Computed values

| Crystal | Space group | Case | Theory | Remark | Result |
|---|---|---|---|---|---|
| cubic V<sub>4</sub>WZr | F-43m | at 9 GPa | DFT (r2SCAN) | - | unit-cell parameter a 7.040 Å; volumetric mass density 9.116 g cm⁻³; mean NN distance 2.630 Å; min. V–1NN distance 2.485 Å; distance from V to its farthest first-shell neighbor 2.492 Å; change in cell volume -4.191 % |
| orthorhombic CaNiZn | Imma | - | AM05 | doubtful: it includes the strain energy of another functional's geometry | E<sub>form</sub> -0.18 eV per atom |
| tetragonal AuCaPt<sub>2</sub>Y<sub>2</sub> | I4mm | - | optB88-vdW | - | average DOS within approximately ±0.4 eV of the Fermi level 0.563 states/eV per atom |
| HfTi2Au2NiAl3 | Amm2 | - | MACE-MPA-0 (machine-learned potential) | - | E<sub>form</sub> -0.53 eV per atom |
| monoclinic ordered SrLuCuSe<sub>0.5</sub>S<sub>2.5</sub> | Cm | - | WC | - | direction-averaged hole mass m<sub>h</sub> (harmonic mean) 0.537 m₀ |
| hexagonal C<sub>3</sub>Ca<sub>3</sub>Se | P-6m2 | +2% biaxial strain in the (0001) plane, other dimensions held | DFT (r2SCAN) | - | E<sub>strained</sub> − E<sub>unstrained</sub> 7.822 meV atom⁻¹; ⟨σ<sub>∥</sub>⟩ (tension positive) 3.257 GPa |
| tetragonal CaLa<sub>2</sub>Zn | P4/mmm | -0.8% biaxial strain in the (100) plane | DFT (r2SCAN) | - | V/N 33.7 Å3/atom |
| hexagonal AuNi<sub>3</sub>Sn<sub>2</sub> | P6/mmm | - | DFT (r2SCAN) | - | V/N 16.6 Å3/atom |
| orthorhombic ordered ZrNbAl<sub>0.5</sub>Ga<sub>0.5</sub> | Cmcm | - | DFT-PBEsol | - | E<sub>form</sub> -0.38 eV per atom |
| cubic ordered In<sub>0.25</sub>Ga<sub>0.75</sub>Sb | P-43m | - | PET-OMat-S+D3(BJ) (machine-learned potential) | without LO-TO splitting | maximum zone-center phonon frequency (no LO-TO splitting) 211 1/cm |
| orthorhombic CdCsCuS<sub>2</sub> | Cmme | - | DD-r²SCANH | - | calculated band gap 3.90 eV |
| Ru2Co | C2/c | - | DFT (r2SCAN) | - | average DOS within approximately ±0.2 eV of the Fermi level 0.901 states/eV per atom; spin polarization near the Fermi level -13.26 %; maximum atom-resolved spin moment 1.685 μB; directionally averaged resistivity–mean free path product 6.885 10⁻¹⁶ Ω m² |
| orthorhombic ordered LaCo<sub>2</sub>BSi<sub>0.5</sub>Ge<sub>0.5</sub> | Amm2 | - | DFT-PBEsol | - | average DOS within approximately ±0.4 eV of the Fermi level 0.571 states/eV per atom; modulus of rigidity (Hill average) 74.51 GPa; VRH-averaged elastic modulus E 186.2 GPa; highest Γ-point phonon frequency of the simulation cell 587.9 1/cm; ΔE<sub>mix</sub> vs. I4mm LaCo<sub>2</sub>BGe and I4mm LaCo<sub>2</sub>BSi 1.401 meV atom⁻¹; Voigt-Reuss-Hill Poisson ratio ν<sub>VRH</sub> 0.250 |
| CaAuAgGe2 | I-4m2 | - | PET-OMat-S (machine-learned potential) | - | modulus of rigidity (Hill average) 22.08 GPa; VRH-averaged elastic modulus E 59.73 GPa; C<sub>11</sub> 102.1 GPa; C<sub>12</sub> 35.40 GPa; C<sub>13</sub> 58.95 GPa; C<sub>33</sub> 104.1 GPa |
| K2TiRuF6 | Fm-3m | - | SevenNet-0 (machine-learned potential) | - | V/N 15.4 Å3/atom |
| trigonal Mn<sub>2</sub>Sb<sub>2</sub>Sr | P-3m1 | +2% biaxial strain in the (0001) plane | HISS | not the ground state; doubtful: it relaxed to a cell whose proportions differ from the given one's by over 8% | net magnetic moment μ 2.00 μ_B/atom |